BaPdIn2 (Cmcm) was studied in HSE06, where its DOS near E_F (about ±0.2 eV) equals 0.610 states/eV per atom.
Within HSE06, TaWCoRu5 (Immm) is found to have a formation energy from the elements of -0.03 eV/atom.
Ba2CaSe3 (P-3m1) was studied in r2SCAN0, where its theoretical E_gap equals 3.70 eV.
Within PBEsol, SbGa3Se4TeS (Cm) (remark: doubtful) is found to have an average electron effective mass of 0.62 m₀.
antiperovskite Mn3SnN was studied in SevenNet-l3i5 (machine-learned potential), where its atomic volume equals 11.7 Å³/atom.
CoTeI (Pmmn) (at 2 GPa) was studied in vdW-DF2, where its atomic volume equals 27.9 Å³/atom.
niobium disilicide (Cmcm) was studied in HSEsol, where its DOS near E_F (about ±0.2 eV) equals 0.309 states/eV per atom.
Within LDA, Ga4PAs2Sb (R3m) (on the lattice of In4PAs2Sb) is found to have a theoretical E_gap of 0.00 eV.